| Crystal | Symmetry | System | Method | Remark | Result |
|---|---|---|---|---|---|
| clean Ir(111) | - | C atom (in C7H9; bonded to 2 H and 2 C) of the adsorbed product of the step Ru(EtCp)2 → Ru(EtCp)* + EtCp*, coverage 0.98 per nm² | RPBE ΔSCF on r2SCAN+rVV10 geometries | its lab check passed, but had no case like this; the product may have lower forms | BE(C 1s) relative to the Fermi edge with single-line experimental calibration 284.66 eV |
| h-BN | P63/mmc | C on B's site next to a vacancy of B, at the measured lattice, charge -1, spin 1/2, about Cs symmetry, nucleus: N with 2 B at 1.38 to 1.40 Å, 2.52 Å from the atom with the most spin | hybrid DFT (HSE06) | - | isotropic ¹⁴N hfcc 97.4 MHz; nitrogen-14 anisotropic hyperfine parameter (A∥ − a)/2 21.4 MHz; CQ(¹⁴N) -0.85 MHz; asymmetry parameter η 0.36; net spin within the atom's Voronoi cell 0.433 electrons; net s-electron spin within the atom's projector augmented-wave sphere 0.038 electrons |
| amorphous SnO2 network | - | one Kr atom, at one cell's lowest site, centred 2.28 Å from the nearest atom of the undisturbed glass, closest contact Kr to O 2.65 Å, at rest | r2SCAN+rVV10 | a learned potential made the glass | q_Bader(Kr) 0.02 e; Δr_max of the host atoms 0.58 Å; glass strain energy 0.65 eV |
| aqueous cleavage of the Si-C bond of Si(OH)2-CH2 in the ring Si(OH)2CH2(SiH2CH2)2 (a cluster model of SiC or SiCO) by HF2⁻ | - | 3 further explicit waters, etchant at 1 mol/L, associative path | PBE0-D3(BJ)/SMD//B3LYP-D4 | this method missed its lab check | Gibbs free energy of association of the separated reactants into the reactant complex at 25 °C 14.6 kJ/mol; G(TS1) − G(separated reactants) for Si–F formation at 25 °C 83.5 kJ/mol; free energy of the adduct intermediate relative to the isolated reactants at 25 °C 61.4 kJ/mol; ΔG(25 °C) for separated reactants → TS2 (3 H transfers accompanying Si–C cleavage) 153.8 kJ/mol; Gibbs free energy of the product complex relative to the separated reactants at 25 °C -68.3 kJ/mol |
| hydroxylated α-Al2O3(0001), with 15.3 bridging OH per nm² | - | C atom (in a molecule with no bond to the surface; bonded to 2 H, N and C; one of 2 alike) of intact adsorbed SiMe3(NEt2), coverage 0.73 per nm² | HSE06 ΔSCF on r2SCAN+rVV10 geometries | not checked against measurements | core-level C 1s binding-energy shift (relative to C bonded to 2 H, N and C in gaseous SiMe3(NEt2)) -1.09 eV |
| (0001) face of beta-Si3N4 carrying 6.0 OH and 6.0 NH groups per square nanometer | - | etch step (*N)2(*NH)Si(OH) + HF(g) + NH3(g) → (*N)2SiF(OH)···*NH2 + NH3(g) (HF adding across the Si-N back bond (to *NH), with NH3 as the proton's relay), 1.50 nm² cell | HSE06-D3(BJ)//r2SCAN+rVV10 with a ωB97M-V cluster correction | not checked against measurements; the surface is metastable, as it has a lower form | net energy change from isolated reactants to isolated products 0.47 eV; relative energy of the adsorbed product state (separated reactants = 0) -0.22 eV; desorption energy E_des of the volatile product 0.69 eV |
| ferroelectric Pca2_1 ZrO2(001) film sandwiched between W(110) electrodes under short-circuit conditions | - | 8 cation planes thick, bcc W strained to fit the film, abrupt single-domain model, polarization counted from cubic fluorite, with 1/2 O removed and 1/2 N added for each outermost cation at its top interface, polarized away from the top interface, at the interface that the polarization points toward | r2SCAN+rVV10 | not checked against measurements | distance along the interface normal from the film's last cations to the 1st electrode layer 2.55 Å; buckling Δz of the first electrode plane 0.34 Å; total Bader charge in the interface-side half of the electrode slab -0.03 e/nm²; average Bader charge of the film's outermost O atoms -1.26 e; greatest out-of-plane protrusion of the film's O atoms past its interfacial cation layer 0.92 Å |
| Ru at the bcc Mo Σ11 (113)[1-10] symmetric tilt boundary | - | one solute atom per 0.99 nm² | RPBE | the same calculation in r2SCAN missed its lab check | solute segregation energy to the lowest-energy site from a substitutional site in bulk Mo (negative if bound) -1.00 eV |
| Σ5 (210)[001] symmetric tilt coincidence-site-lattice boundary in CsCl-type RuAl with Co occupying the Al site | - | one solute atom per 1.19 nm² | DFT (r2SCAN) | not checked against measurements | E_seg,min (from a substitutional site in bulk RuAl, negative if bound) -0.08 eV |
| aqueous reaction of Br2 with Ge(GeH3)(OH)2-GeH3 (a model cluster for germanium) that oxidizes the Ge–Ge bond | - | 3 further explicit waters, etchant at 1 mol/L, one-step oxidation | ωB97M-V/C-PCM//B3LYP-D4 | this method missed its lab check; the change with temperature is unreliable; ωB97M-V's barriers for Ge and SiGe are far above those from measured etch rates | log10 of the per-bond transition state theory rate in s⁻¹ at 80 °C in 1 M etchant -1.0 |
| aluminum | Fm-3m | Cd impurity | RPBE on r2SCAN geometries | the same calculation in r2SCAN missed its lab check on differences between solutes | activation energy for vacancy-mediated diffusion at equilibrium, referenced to the most stable site 1.02 eV |
| alpha-cristobalite SiO2 (101) surface carrying 4.9 × 10¹⁴ single silanols/cm² | - | band of the O-C stretch of CH3 bonded to O (the lower in wavenumber of 2 such; one mode per cell) at the reacting site after the step O-Hf(OMe)3* → O-HfH(OMe)2* + H2C=O (earlier: Hf(OMe)4 monomer binds at O-H and loses OMe as MeOH), 1.6 nm² cell | r2SCAN+rVV10 | such values missed their lab check in r2SCAN+rVV10; the product may have lower forms | harm. freq. 1054 cm⁻¹; ω_harm (D in place of H) 1038 cm⁻¹ |
| beta-Ga2O3 | C2/m | C on O's site next to Fe on Ga's site, charge +1, spin 2, on the Ga site with 6 O at a mean 2.00 Å and the O site with 3 Ga at a mean 1.87 Å, about Cs symmetry, nucleus: Ga with 6 O at 1.93 to 2.08 Å, 3.08 Å from the atom with the most spin, mean of 2 alike | PBEsol on HSE06 geometries | may be spin-contaminated; the isotropic part lacks core polarization | ⁶⁹Ga isotropic hyperfine coupling 9.83 MHz; Ga-69 dipolar hyperfine constant A_dip (A∥ = A_iso + 2A_dip) 0.87 MHz |
| reaction 12 ScSi(s) + Sc(Me-amd)3(g) → 7 ScH2(s) + 6 ScN(s) + 12 SiC(s) + 13/2 H2(g) | - | Me-amd: N,N'-dimethylacetamidinate | rev-vdW-DF2 | this method missed its lab check, putting depositions too far uphill | ZPE-uncorrected reaction energy (electronic energies only) -19.26 eV; thermodynamic driving force as ΔG of reaction at 200 °C, each gas at 1 bar -23.01 eV; thermodynamic driving force as ΔG of reaction at 300 °C, each gas at 1 bar -23.17 eV; thermodynamic driving force as ΔG of reaction at 400 °C, each gas at 1 bar -23.35 eV |
| Sb at the coincidence-site interface formed by joining Cu(111) to Ru(0001) | - | one solute atom per 0.72 nm², matched at 13:12 surface cells, rotated by 16.1°, Ru strained by -2.7% and -2.7% | DFT (r2SCAN) | this method missed its lab check; an idealized interface, with no sites tried inside the Ru; the conductor would break within itself first | Rice-Wang change in work of separation per solute atom, solute on the Ru fracture surface (negative if embrittling) -1.94 eV; work of separation with solute minus that without, per area (solute on the Ru side of the fracture) -0.43 J m-2 |
| aqueous-phase [VOF(OH)(H2O)3] | - | distorted octahedral, doublet | ωB97M-V/SMD//B3LYP-D4 with no outer waters | - | V–F Wiberg BO 0.47; Wiberg index of the vanadium–oxo bond 1.98; WBO(V–OH) 0.62; minimum vanadium–water Wiberg bond index 0.10; largest Wiberg index between vanadium and any aqua ligand 0.31 |